First-principles data

1. GeO2 on Ge(001) (model 2), O atom (bonded to 2 Ge at 1.73 Å with an angle of 154°; 4.9 Å into the amorphous GeO2 from the interface) in a stack: PBEsol ΔSCF on HSE06 geometries (remark: atoms' shifts narrowly missed their lab check; one small model of the interface) core-level shift (CLS) of O 1s from its mean binding energy at interior sites of the amorphous GeO$_2$ 0.09 eV, O 1s binding energy shift without final-state screening, measured from the average line inside the amorphous GeO$_2$ 0.07 eV, ΔBE(O 1s) from final-state screening (vs. a-GeO$_2$ interior average) 0.02 eV
2. amorphous In-Ga-Zn oxide (In:Ga:Zn = 1:3:6), O atom (neighbours Zn at 2.01 Å (which has 3 O), In at 2.07 Å (5 O), In at 2.08 Å (5 O); 3.13 Å from the defect) at an O vacancy holding one H (charge -1; as H on metal; the missing O was bonded to 1 Ga and 3 Zn; nearest metals Ga at 1.7 Å, Zn at 2.0 Å, Zn at 2.7 Å, Zn at 3.1 Å and Zn at 3.2 Å): r²SCAN ΔSCF (remark: not checked against measurements; a learned potential made the glass; it may ionize in a larger cell; metals trap two of the electrons, and in HSE06 such forms are almost never as stable as charge +1; without the cell's charged background, about 0.2 eV higher per unit of positive charge) O 1s XPS binding energy shift vs. the mean over O atoms in the defect-free film -1.03 eV
3. a-InGaZnO (In:Ga:Zn = 5:1:6), O atom (of a hydroxyl; neighbours Zn at 2.07 Å (which has 4 O), Zn at 2.11 Å (4 O), In at 2.23 Å (5 O); H at 0.992 Å; 0.99 Å from the defect) at interstitial H (charge -1; as a hydroxyl; nearest metals Zn at 2.1 Å, In at 2.4 Å, Zn at 2.5 Å, Zn at 2.6 Å and Zn at 2.9 Å): r²SCAN ΔSCF (remark: a learned potential made the glass; the structure isn't a minimum in HSE06; it may ionize in a larger cell; metals trap two of the electrons, and in HSE06 such forms are almost never as stable as charge +1; includes a lasting rearrangement of the glass; without the cell's charged background, about 0.2 eV higher per unit of positive charge) O 1s XPS binding energy shift vs. the mean over O atoms in the defect-free film 1.82 eV
4. Ru(0001)-(2×2) with 0.25 ML of O in hcp sites, O atom (bonded to C, and to Ru of the surface; one of 2 alike) of intact adsorbed RuCpEt(CO)2, coverage 0.99 per nm²: PBEsol ΔSCF on r²SCAN+rVV10 geometries (remark: not checked against measurements; at best metastable, as a reacted form is lower) core-level O 1s binding-energy shift (relative to O bonded to C in gaseous RuCpEt(CO)2, after adding the adsorbate-free surface's work function) -2.25 eV
5. SiO$_2$ layer on the (110) surface of silicon, O atom (bonded to 2 Si at 1.62 to 1.64 Å with an angle of 127°; 2.3 Å from the defect's centre; 2.3 Å into the amorphous SiO2 from the interface) at an O vacancy (charge 0; 0.6 Å into the amorphous SiO2 from the interface) in a stack: r²SCAN ΔSCF on HSE06 geometries (remark: atoms' shifts narrowly missed their lab check; one small model of the interface) ΔE$_B$(O 1s) relative to the same atom in the defect-free system -0.19 eV
6. β-gallium sesquioxide (space group #12), Si–O complex ($\mathrm{Si_{Ga}}$–$\mathrm{O_{i}}$), charge +1, on the Ga site with 4 O at 1.84 to 1.87 Å and the O site with 3 Ga at 1.84 to 1.94 Å, atom: O with 1 O at 1.44 Å and 1 Si at 1.65 Å, part of the defect: r²SCAN ΔSCF (remark: such values missed their lab check) O 1s BE shift referenced to the mean over O sites in the pristine host 2.51 eV, initial-state O 1s binding-energy shift with respect to the O site average in the pristine crystal 2.03 eV, final-state term of the O 1s CLS (referenced to the mean of all O sites in the defect-free bulk) 0.48 eV
7. SiO$_2$/4H-SiC (polar faces), O atom (bonded to 2 Si at 1.58 to 1.84 Å with an angle of 115°; 1.8 Å from the defect's centre; 3.0 Å into the amorphous SiO2 from the interface at the Si face (0001) of 4H-SiC) at a Si dangling bond (backed by three O) (charge -1; 4.7 Å into the amorphous SiO2 from the interface at the Si face (0001) of 4H-SiC) in a stack: r²SCAN ΔSCF on HSE06 geometries (remark: atoms' shifts narrowly missed their lab check; one small model of the interface) O 1s core-level shift with respect to the mean binding energy in the interior of a-SiO$_2$ without the defect -2.65 eV
8. cubic yttrium sesquioxide, N-for-O substitution, charge -1, atom: O with 4 Y at 2.22 to 2.36 Å, 3.0 Å from the defect: HSE06 ΔSCF on r²SCAN geometries (remark: such values missed their lab check) O 1s BE shift vs. pristine crystal -0.41 eV
9. bixbyite In2O3 (space group Ia-3), W on In's site next to interstitial O, charge +1, on the In site with 6 O at 2.13 to 2.23 Å, atom: O with 1 W at 1.93 Å and 3 In at 2.27 to 2.40 Å, 1.9 Å from the defect: r²SCAN ΔSCF (remark: such values missed their lab check) O 1s BE shift vs. pristine crystal 0.99 eV, O 1s BE shift due to initial-state effects, relative to the perfect lattice 1.07 eV, final-state contribution to the O 1s core-level shift relative to the perfect crystal -0.08 eV
10. monoclinic zirconium(IV) oxide, Ge–O complex ($\mathrm{Ge_{Zr}}$–$\mathrm{O_{i}}$), charge 0, on the O site with 4 Zr at 2.15 to 2.27 Å, atom: O with 1 O at 1.44 Å, 1 Ge at 1.91 Å and 2 Zr at 2.26 to 2.66 Å, part of the defect: HSE06 ΔSCF on r²SCAN geometries (remark: such values missed their lab check) O 1s BE shift referenced to the mean over O sites in the pristine host 2.94 eV
11. low quartz (silicon(IV) oxide), Zr–H complex ($\mathrm{Zr_{Si}}$–$\mathrm{H_{i}}$), charge -1, atom: O with 1 Si at 1.63 Å and 1 Zr at 2.00 Å, 2.0 Å from the defect: HSE06 ΔSCF on r²SCAN geometries (remark: such values missed their lab check) O 1s BE shift vs. pristine crystal -3.14 eV
12. c-boron nitride, O–O complex ($\mathrm{O_{N}}$–$\mathrm{O_{N}}$), charge 0, atom: O with 3 B at 1.47 to 1.49 Å, part of the defect: r²SCAN ΔSCF (remark: such values missed their lab check) O 1s BE shift referenced to the oxygen-on-nitrogen defect with charge +1 -2.11 eV, initial-state contribution to the O 1s core-level shift relative to substitutional O on the N site in charge state +1 -2.65 eV, final-state contribution to the O 1s core-level shift relative to O on the N site in charge state +1 0.54 eV